compound & space group & method & result \\
\hline
Ag2TeSeS2 & Cc & r2SCAN+rVV10 & electron mass (at 10° from [10−1]) 1.1 m_e; electron mass (across that direction) 0.50 m_e \\
monoclinic Cs3HIF & P2_1/m & r2SCAN+rVV10 & electron mass (along b) 0.81 m_e; electron mass (at 4° from [101]) 0.90 m_e; electron mass (at 7° from [10−1]) 4.8 m_e \\